Calculated properties

* amorphous gallium zinc oxide with an atomic Ga:Zn ratio of 5:1, Ga atom (bonded to 6 O; 3.35 Å from the defect) at interstitial H (charge -1; as H on metal; nearest metals Ga at 1.5 Å, Zn at 2.2 Å, Ga at 2.7 Å, Ga at 3.0 Å and Ga at 3.3 Å): r²SCAN (remark: not checked against measurements; a learned potential made the glass; usually not the lowest form at this charge; includes a lasting rearrangement of the glass; without the cell's charged background, about 0.2 eV higher per unit of positive charge; with the core hole its sign may differ) initial-state Ga 1s core-level binding energy shift relative to the Ga average in the defect-free film -0.12 eV, Ga 1s binding energy shift in the initial-state approximation, relative to the same atom without the defect 0.10 eV
* amorphous Ga-Zn oxide (Ga:Zn = 2:1), Ga atom (bonded to 4 O; 2.53 Å from the defect) at interstitial H (charge -1; as a hydroxyl; nearest metals Ga at 2.5 Å, Zn at 2.5 Å, Ga at 2.5 Å, Ga at 2.7 Å and Ga at 2.8 Å): r²SCAN (remark: not checked against measurements; a learned potential made the glass; metals trap two of the electrons; without the cell's charged background, about 0.2 eV higher per unit of positive charge; with the core hole its sign may differ) initial-state Ga 1s core-level binding energy shift relative to the Ga average in the defect-free film 0.63 eV, Ga 1s binding energy shift in the initial-state approximation, relative to the same atom without the defect 0.31 eV
* amorphous indium gallium oxide with an atomic In:Ga ratio of 2:1, Ga atom (bonded to 6 O; 3.66 Å from the defect) at an O vacancy holding two H (charge 0; as two H on metals; the missing O was bonded to 2 In and 2 Ga; nearest metals Ga at 2.0 Å, Ga at 2.0 Å, In at 2.6 Å, In at 2.6 Å and Ga at 3.5 Å): r²SCAN (remark: not checked against measurements; a learned potential made the glass; with the core hole its sign may differ) initial-state Ga 1s core-level binding energy shift relative to the Ga average in the defect-free film -0.31 eV, Ga 1s binding energy shift in the initial-state approximation, relative to the same atom without the defect 0.00 eV
* a-In–Ga–Zn–O with cation ratio In:Ga:Zn = 3:2:1, Ga atom (bonded to 4 O; 3.48 Å from the defect) at an O vacancy (charge +2; the missing O was bonded to 1 In, 2 Ga and 1 Zn; nearest metals Zn at 2.4 Å, Ga at 2.5 Å, In at 2.8 Å, Ga at 2.9 Å and Ga at 3.5 Å): r²SCAN (remark: not checked against measurements; a learned potential made the glass; without the cell's charged background, about 0.2 eV higher per unit of positive charge; with the core hole its sign may differ) initial-state Ga 1s core-level binding energy shift relative to the Ga average in the defect-free film 0.26 eV, Ga 1s binding energy shift in the initial-state approximation, relative to the same atom without the defect 0.13 eV
* amorphous InGaZnO4 (a-InGaZnO4), Ga atom (bonded to 4 O; 3.91 Å from the defect) at an O vacancy with one H 2.2 Å away (charge -1; as H on metal; the missing O was bonded to 1 Ga and 2 Zn; the metals nearest to the vacant site are Zn at 1.6 Å, Ga at 1.7 Å, Zn at 1.7 Å, Zn at 2.7 Å and Zn at 3.3 Å): r²SCAN (remark: not checked against measurements; a learned potential made the glass; it may ionize in a larger cell; metals trap two of the electrons, and in HSE06 such forms are almost never as stable as charge +1; without the cell's charged background, about 0.2 eV higher per unit of positive charge; with the core hole its sign may differ) initial-state Ga 1s core-level binding energy shift relative to the Ga average in the defect-free film -0.24 eV, Ga 1s binding energy shift in the initial-state approximation, relative to the same atom without the defect -0.28 eV
* a-In–Ga–Zn–O with cation ratio In:Ga:Zn = 1:4:1, Ga atom (bonded to 5 O; 3.98 Å from the defect) at an O vacancy holding one H (charge +1; as H on metal; the missing O was bonded to 1 In, 1 Ga and 1 Zn; nearest metals Ga at 1.9 Å, In at 2.1 Å, Zn at 2.2 Å, Ga at 3.5 Å and Zn at 3.6 Å): r²SCAN (remark: not checked against measurements; a learned potential made the glass; without the cell's charged background, about 0.2 eV higher per unit of positive charge; with the core hole its sign may differ) initial-state Ga 1s core-level binding energy shift relative to the Ga average in the defect-free film 0.16 eV, Ga 1s binding energy shift in the initial-state approximation, relative to the same atom without the defect 0.26 eV
* a-In–Ga–Zn–O with cation ratio In:Ga:Zn = 2:1:2, Ga atom (bonded to 4 O; 3.65 Å from the defect) at an O vacancy (charge +2; the missing O was bonded to 2 In and 1 Ga; nearest metals Ga at 2.0 Å, In at 2.4 Å, In at 2.4 Å, Zn at 3.1 Å and Ga at 3.3 Å): r²SCAN (remark: not checked against measurements; a learned potential made the glass; without the cell's charged background, about 0.2 eV higher per unit of positive charge; with the core hole its sign may differ) initial-state Ga 1s core-level binding energy shift relative to the Ga average in the defect-free film -0.44 eV, Ga 1s binding energy shift in the initial-state approximation, relative to the same atom without the defect 0.17 eV
* a-In–Ga–Zn–O with cation ratio In:Ga:Zn = 5:1:6, Ga atom (bonded to 4 O; 3.29 Å from the defect) at an O vacancy holding one H (charge +1; as H on metal; the missing O was bonded to 2 In and 2 Zn; nearest metals Zn at 2.0 Å, In at 2.1 Å, In at 2.1 Å, Ga at 3.7 Å and Ga at 3.7 Å): r²SCAN (remark: not checked against measurements; a learned potential made the glass; includes a lasting rearrangement of the glass; without the cell's charged background, about 0.2 eV higher per unit of positive charge; with the core hole its sign may differ) initial-state Ga 1s core-level binding energy shift relative to the Ga average in the defect-free film 0.21 eV, Ga 1s binding energy shift in the initial-state approximation, relative to the same atom without the defect -0.18 eV